Computed values

* Ba2Fe3O8 (P-1, no. 2): r2SCAN+U largest local spin moment inside an integration sphere 3.30 μB